Simulation summary

## CuAgF3 (space group P-1)
r2SCAN+U results
site magnetic moment (max.): 0.79 μB
saturation magnetization: 0.00 T
ferromagnetic stabilization energy relative to the lowest competing magnetic order: -17 meV per magnetic atom

## PdCo8 (space group I4/mmm)
r²SCAN results
net magnetization: 1.7 μB per atom

## FeTlO2 (space group R32)
r2SCAN+U results
calculated minimum vertical gap between the valence and conduction bands: 3.03 eV

## V4FeNi3Te8 (space group Pm)
r2SCAN+rVV10 results
volume per atom: 22 A^3/atom

## WNaSi2 (space group Cmcm)
r²SCAN results
volume per atom: 18 A^3/atom

## Fe3S2Cl5 (space group Imm2)
r2SCAN+U+rVV10 results
calculated minimum vertical gap between the valence and conduction bands: 1.24 eV

## SnHfCoO6 (space group P21212)
r2SCAN+U+rVV10 results
volume per atom: 11 A^3/atom

## VCoSi (space group Pnma), (210) surface
r²SCAN results
surface energy per unit area: 2.5 J m⁻²